Computed values

compound	case	method	remark	vacuum level at the polarization's positive face minus that at its negative face [eV]	change in ionisation energy from the bare film (from the bulk band edge, mean of both faces) [eV]
polar o-phase (Pca21) HfO2 (101) film with 8 layers of metal ions and vacuum on both sides	c-axis polarization, substitution of 2 F for one O on both sides of the slab (1 per side, cell area 36 Å²)	HSE06 on r²SCAN+rVV10 geometries	not checked against measurements; it may have no barrier to the lower form; only metastable	-2.47	1.94